Simulation summary

Y2CuTiO6 (P21/c), element: Cu | PBEsol+U+V (U and V by linear response) | PBEsol+U+V max. site moment 0.68 Bohr magnetons
rhombohedral WCl<sub>3</sub> (tungsten(III) chloride) (No. 148), element: W | PBEsol+U+V (U and V by linear response) | PBEsol+U+V max. site moment 1.83 Bohr magnetons
monoclinic K<sub>2</sub>Fe(CO<sub>3</sub>)<sub>2</sub> (No. 12) | PBEsol+U+V (U and V by linear response) | PBEsol+U+V max. site moment 3.50 Bohr magnetons
monoclinic potassium copper manganese oxide (KCuMn<sub>2</sub>O<sub>6</sub>) (No. 12), element: Cu | PBEsol+U+V (U and V by linear response) | PBEsol+U+V max. site moment 2.87 Bohr magnetons
rhombohedral manganese technetium oxide (MnTcO<sub>3</sub>) (No. 148), element: Tc | PBEsol+U+V (U and V by linear response) | PBEsol+U+V max. site moment 4.11 Bohr magnetons
tetragonal beryllium manganese chloride (BeMnCl<sub>4</sub>) (No. 82), element: Mn | PBEsol+U+V (U and V by linear response) | PBEsol+U+V max. site moment 4.38 Bohr magnetons
Li4V3O7 (P1), element: V | PBEsol+U+V (U and V by linear response) | PBEsol+U+V max. site moment 1.49 Bohr magnetons
monoclinic iron vanadium fluoride (FeVF<sub>6</sub>) (No. 14), element: V | PBEsol+U+V (U and V by linear response) | PBEsol+U+V max. site moment 4.01 Bohr magnetons
Fe3O4 (C2/m), element: Fe | PBEsol+U+V (U and V by linear response) | PBEsol+U+V max. site moment 3.89 Bohr magnetons
monoclinic FeCO<sub>3</sub> (ferrous carbonate) (No. 15), element: Fe | PBEsol+U+V (U and V by linear response) | PBEsol+U+V max. site moment 3.49 Bohr magnetons
monoclinic magnesium manganese tungsten bromide (MgMnWBr<sub>7</sub>) (No. 13), element: W | PBEsol+U+V (U and V by linear response) | PBEsol+U+V max. site moment 4.56 Bohr magnetons
CuFeCl4 (C2/c), element: Cu | PBEsol+U+V (U and V by linear response) | PBEsol+U+V max. site moment 3.59 Bohr magnetons
trigonal potassium cobalt iron oxide (KCoFe<sub>3</sub>O<sub>7</sub>) (No. 143), element: Co | PBEsol+U+V (U and V by linear response) | PBEsol+U+V max. site moment 3.85 Bohr magnetons
perovskite YMO, element: Mn | PBEsol+U+V (U and V by linear response) | PBEsol+U+V max. site moment 3.41 Bohr magnetons